First-principles data

r2SCAN+rVV10 run on Mg₃ZnN (space group Pm3̄m) finished: bulk modulus = 80 GPa
r2SCAN+U run on NaLaCo₂O₅ (space group P2₁2₁2₁) finished: V/N = 12.7 Å^3/atom
r2SCAN run on Ni5CuP4 (space group I-4m2) finished: V/N = 13.5 Å^3/atom
the study of a defect (r2SCAN+rVV10, against HSE06's band edges) run on HgBe3Te4 (space group P-4m2), interstitial H finished: E_f(defect) at E_F = (E_V + E_C)/2 for the most favorable chemical potentials = 1.71 eV